HSE06 (relaxed in HSE06) run on single H₂O (molecular or dissociated into 2 OH) in a-InGaO (In:Ga = 1:5), averaged over void-adjacent sites (remark: a learned potential made the glass; not checked against measurements, and a related check on crystals missed) finished: energy as two hydroxyls less that as the whole molecule = -0.37 eV
HSE06 (relaxed in HSE06) run on single H₂O (molecular or dissociated into 2 OH) in a-InZnO (In:Zn = 2:1), averaged over void-adjacent sites (remark: a learned potential made the glass; not checked against measurements, and a related check on crystals missed) finished: energy as two hydroxyls less that as the whole molecule = -0.63 eV